DFT results

SnPdEr (Pnma, no. 62)
functional: DFT-r2SCAN
shear modulus of elasticity: 40.5 GPa
modulus of elasticity in tension: 108 GPa
Poisson's ratio ν: 0.33
ρ_calc: 10.1 g/cm3
bulk modulus: 103 GPa
A^U: 0.36

Ir₄TiY₂Ge₃ (P4̄m2, no. 115)
functional: DFT-r2SCAN
shear modulus of elasticity: 51.3 GPa
modulus of elasticity in tension: 140 GPa
Poisson's ratio ν: 0.36
ρ_calc: 11.3 g/cm3
bulk modulus: 172 GPa
A^U: 0.43

ZnZr₈C₄ (I4/m, no. 87)
functional: DFT-r2SCAN
shear modulus of elasticity: 45.0 GPa
modulus of elasticity in tension: 120 GPa
Poisson's ratio ν: 0.34
ρ_calc: 6.27 g/cm3
bulk modulus: 123 GPa
A^U: 11

InPtV₆ (Pm3̄, no. 200)
functional: DFT-r2SCAN
shear modulus of elasticity: 83.8 GPa
modulus of elasticity in tension: 212 GPa
Poisson's ratio ν: 0.27
ρ_calc: 8.76 g/cm3
bulk modulus: 152 GPa
A^U: 0.38

PtBa₂O₄ (I4₁/acd, no. 142)
functional: DFT-r2SCAN
shear modulus of elasticity: 33.1 GPa
modulus of elasticity in tension: 90.6 GPa
Poisson's ratio ν: 0.37
ρ_calc: 8.06 g/cm3
bulk modulus: 116 GPa
A^U: 4.1

SnAg₂Te₃ (Cc, no. 9)
functional: r²SCAN+rVV10
shear modulus of elasticity: 12.1 GPa
modulus of elasticity in tension: 33.0 GPa
Poisson's ratio ν: 0.36
ρ_calc: 6.05 g/cm3
bulk modulus: 39.3 GPa
A^U: 1.2

NdMoBO6 (P21/c)
functional: DFT-r2SCAN
shear modulus of elasticity: 39.7 GPa
modulus of elasticity in tension: 103 GPa
Poisson's ratio ν: 0.30
ρ_calc: 5.13 g/cm3
bulk modulus: 79.3 GPa
A^U: 1.0

double perovskite WNiBa₂O₆
functional: r²SCAN+U
shear modulus of elasticity: 76.7 GPa
modulus of elasticity in tension: 196 GPa
Poisson's ratio ν: 0.27
ρ_calc: 7.70 g/cm3
bulk modulus: 145 GPa
A^U: 0.28

Hf₄C₂SbS (P6̄m2, no. 187)
functional: DFT-r2SCAN
shear modulus of elasticity: 89.4 GPa
modulus of elasticity in tension: 228 GPa
Poisson's ratio ν: 0.27
ρ_calc: 11.5 g/cm3
bulk modulus: 166 GPa
A^U: 0.53

Be₃Ta (R3̄m, no. 166)
functional: DFT-r2SCAN
shear modulus of elasticity: 151 GPa
modulus of elasticity in tension: 349 GPa
Poisson's ratio ν: 0.16
ρ_calc: 8.32 g/cm3
bulk modulus: 170 GPa
A^U: 0.03
expt.: density 8.345 g/cm³ (X-ray density)

Ir₄La₂Ge₃Si (P4̄m2, no. 115)
functional: DFT-r2SCAN
shear modulus of elasticity: 57.8 GPa
modulus of elasticity in tension: 155 GPa
Poisson's ratio ν: 0.34
ρ_calc: 11.6 g/cm3
bulk modulus: 164 GPa
A^U: 0.18

CoLa₃Si₃ (C2/m, no. 12)
functional: DFT-r2SCAN
shear modulus of elasticity: 38.9 GPa
modulus of elasticity in tension: 96.7 GPa
Poisson's ratio ν: 0.24
ρ_calc: 5.69 g/cm3
bulk modulus: 61.9 GPa
A^U: 0.50

Cr₇Ta₆ (R3̄m, no. 166)
functional: DFT-r2SCAN
shear modulus of elasticity: 77.9 GPa
modulus of elasticity in tension: 211 GPa
Poisson's ratio ν: 0.36
ρ_calc: 12.7 g/cm3
bulk modulus: 243 GPa
A^U: 0.02

Zn₃Pd₃Mg₂ (Pmmm, no. 47)
functional: DFT-r2SCAN
shear modulus of elasticity: 32.8 GPa
modulus of elasticity in tension: 89.6 GPa
Poisson's ratio ν: 0.37
ρ_calc: 7.86 g/cm3
bulk modulus: 111 GPa
A^U: 6.4

PdAgO₂ (C2/m, no. 12)
functional: DFT-r2SCAN
shear modulus of elasticity: 27.7 GPa
modulus of elasticity in tension: 74.6 GPa
Poisson's ratio ν: 0.35
ρ_calc: 7.52 g/cm3
bulk modulus: 46.2 GPa
A^U: 10

4H-MnBaO₃
functional: r²SCAN+U
shear modulus of elasticity: 82.9 GPa
modulus of elasticity in tension: 206 GPa
Poisson's ratio ν: 0.24
ρ_calc: 6.26 g/cm3
bulk modulus: 132 GPa
A^U: 0.18
expt.: MnBaO3 (β, hexagonal, P63/mmc): density 6.07 g/cm³ (pycnometry)

Zn3MnTe4 (P-43m)
functional: r²SCAN+rVV10
shear modulus of elasticity: 20.5 GPa
modulus of elasticity in tension: 54.0 GPa
Poisson's ratio ν: 0.32
ρ_calc: 5.47 g/cm3
bulk modulus: 49.2 GPa
A^U: 0.67

CuY₂Si₃ (P6/mmm, no. 191)
functional: DFT-r2SCAN
shear modulus of elasticity: 77.0 GPa
modulus of elasticity in tension: 186 GPa
Poisson's ratio ν: 0.21
ρ_calc: 4.82 g/cm3
bulk modulus: 102 GPa
A^U: 0.16

AuCuTi₂ (P4mm, no. 99)
functional: DFT-r2SCAN
shear modulus of elasticity: 70.0 GPa
modulus of elasticity in tension: 182 GPa
Poisson's ratio ν: 0.30
ρ_calc: 9.56 g/cm3
bulk modulus: 152 GPa
A^U: 0.79

Ag₅Ca₃ (P6̄2m, no. 189)
functional: DFT-r2SCAN
shear modulus of elasticity: 19.7 GPa
modulus of elasticity in tension: 52.3 GPa
Poisson's ratio ν: 0.32
ρ_calc: 5.73 g/cm3
bulk modulus: 48.5 GPa
A^U: 0.35

InZnRh₄Sc₂ (R3̄m, no. 166)
functional: DFT-r2SCAN
shear modulus of elasticity: 72.6 GPa
modulus of elasticity in tension: 190 GPa
Poisson's ratio ν: 0.31
ρ_calc: 9.08 g/cm3
bulk modulus: 166 GPa
A^U: 0.09

Cu2Ge (P4/nmm)
functional: DFT-r2SCAN
shear modulus of elasticity: 27.7 GPa
modulus of elasticity in tension: 77.2 GPa
Poisson's ratio ν: 0.39
ρ_calc: 8.15 g/cm3
bulk modulus: 121 GPa
A^U: 1.7

Mn3Pt4Cu (Pmmm)
functional: DFT-r2SCAN
shear modulus of elasticity: 86.5 GPa
modulus of elasticity in tension: 225 GPa
Poisson's ratio ν: 0.30
ρ_calc: 14.5 g/cm3
bulk modulus: 188 GPa
A^U: 0.65

AuPtYLa (Amm2, no. 38)
functional: DFT-r2SCAN
shear modulus of elasticity: 25.9 GPa
modulus of elasticity in tension: 70.8 GPa
Poisson's ratio ν: 0.37
ρ_calc: 10.4 g/cm3
bulk modulus: 87.5 GPa
A^U: 0.38